Calculated properties

Q: What does r2SCAN give for a neutral tungsten-on-zirconium antisite defect (site 2 of 3) in TiWZr3C5 in R3m (30-atom supercell) (remark: doubtful: the cells may differ in a second way, such as a distortion that only some of them made, so their differences needn't come from the stated change)?
A: The maximum host-atom displacement is 0.148 angstrom.

Q: What does PBE+D3(BJ) give for a sheet of In3GaSe3S in Cm (1 layer) (remark: doubtful)?
A: The IP is 5.94 eV.